H-terminated InP(001)-(2×2), neutral Mg atom on In's site, each dimer carrying one hydrogen atom, supercell area 1.39 nm² | r²SCAN+rVV10 (remark: this method missed its lab check; a carrier lies partly on the slab's underside) | segregation energy from the tenth atomic layer to the second atomic layer (negative if favourable): -0.27 eV | segregation energy from the tenth atomic layer to the fourth atomic layer (negative if favourable): -0.26 eV | segregation energy from the tenth atomic layer to the sixth atomic layer (negative if favourable): -0.04 eV | segregation energy from the tenth atomic layer to the eighth atomic layer (negative if favourable): -0.03 eV
H-terminated InP(001)-(2×2), neutral Ga atom on In's site, each dimer carrying one hydrogen atom, supercell area 1.39 nm² | ωB97M-V//r²SCAN+rVV10 (remark: r2SCAN+rVV10 missed its lab check) | segregation energy from the tenth atomic layer to the second atomic layer (negative if favourable): 0.06 eV | segregation energy from the tenth atomic layer to the fourth atomic layer (negative if favourable): -0.20 eV | segregation energy from the tenth atomic layer to the sixth atomic layer (negative if favourable): 0.00 eV | segregation energy from the tenth atomic layer to the eighth atomic layer (negative if favourable): -0.06 eV
H-terminated InP(001)-(2×2), neutral Al atom on In's site, each dimer carrying one hydrogen atom, supercell area 1.39 nm² | RPBE//r²SCAN+rVV10 (remark: r2SCAN+rVV10 missed its lab check) | segregation energy from the tenth atomic layer to the second atomic layer (negative if favourable): 0.09 eV | segregation energy from the tenth atomic layer to the fourth atomic layer (negative if favourable): -0.21 eV | segregation energy from the tenth atomic layer to the sixth atomic layer (negative if favourable): 0.00 eV | segregation energy from the tenth atomic layer to the eighth atomic layer (negative if favourable): -0.05 eV